DFT results

BaHg [Pm-3m] / r²SCAN / average DOS within approximately ±0.2 eV of the Fermi level 0.664 states/eV per atom / Fermi velocity averaged over the Fermi surface 7.118 10⁵ m/s
GaAlS3 [Cc], (010) surface, 12.8 Å film / HSE06@PBE / computed minimum direct energy gap 3.214 eV
TiSnS4 [Imma, no. 74] / PET-OMAD-S (machine-learned potential) (remark: without LO-TO splitting) / ω_max(Γ) 349 cm^-1
Ti6NbN7 [R-3m, no. 166] / GGA-PBE / a-axis length 3.015 Å / c-axis lattice parameter 52.03 Å